DFT results

[MACE-MPA-0 (machine-learned potential)] NiPtSi2Ta2 (space group P2_1/m, monoclinic): VRH shear modulus G = 105.4 GPa, E_Hill = 278.1 GPa
[r²SCAN] Cu3Pd3Sn2 (space group R-3m, rhombohedral), in the unit cell of Ni3Cu3Sn2: calculated electronic band gap = 0.00 eV
[PBE0] ZrSi2O6 (space group C222): calculated min. direct gap = 7.652 eV
[SevenNet-l3i5 (machine-learned potential)] ordered InP0.2As0.6Sb0.2 (space group R3m, rhombohedral) (remark: without LO-TO splitting): highest-frequency Γ mode without LO–TO splitting = 302 cm-1
[PBEsol] alpha-quartz SiO2 (space group P3121), -2.4% biaxial strain in the (0001) plane: CBM effective mass = 0.49 m_0 [lab value: SiO2 (amorphous): electron mass 0.5 m_e (film, tunnelling effective mass, thermally grown thin oxide, Fowler-Nordheim tunnelling)]
[r²SCAN] bcc Sb: C44 = 28.13 GPa, ν_VRH = 0.320, speed of sound (longitudinal, polycrystalline) = 3.648 km/s, polycrystalline shear wave velocity = 1.877 km/s, Debye temperature (elastic) = 209.1 K [lab value: Sb (R-3m): longitudinal speed of sound 3.4 km/s (solid, probably near melting point), transverse speed of sound 1800 m/s, or 1.8 km/s (295 K), Debye temperature 211 K (low-temperature value); Sb (α-As type, R-3m): Poisson's ratio 0.25]
[LDA] CuPt-ordered GaP0.5As0.5: atomic volume = 21.2 Å³ per atom
[PET-MAD-S 1.6+D3(BJ) (machine-learned potential)] Al2N7Sc3Y2 (space group R3m, rhombohedral): VRH shear modulus G = 143.1 GPa, E_Hill = 345.0 GPa, C11 = 377.2 GPa, C12 = 123.3 GPa, C13 = 76.77 GPa, C33 = 447.4 GPa
[SevenNet-l3i5 (machine-learned potential)] ordered Sc0.5In0.5N (space group R-3m, rhombohedral): atomic volume = 12.3 Å³ per atom
[PBEsol] Ge2O6Ti (space group C2, monoclinic), under biaxial strain of +0.75% in the (001) plane: lattice constant a = 9.577 Å, b-axis lattice constant = 5.014 Å, cell parameter along the c axis = 5.755 Å, density = 3.476 g/cm3, average nearest-neighbor distance ⟨d_NN⟩ = 1.753 Å, shortest Ti–neighbor distance in the first coordination shell = 1.802 Å
[PBEsol+U] GeO8Zr3 (space group P-43m, cubic): CBM effective mass = 2.06 m_0
[LDA] FeO2Zn (space group P4/mmm, tetragonal): Fermi-level density of states = 0.630 states/eV per atom, Fermi-surface average of v_F = 2.084 10⁵ m/s, spin polarization ratio near the Fermi energy = -91.99 %, largest atomic spin magnetic moment = 3.606 μ_B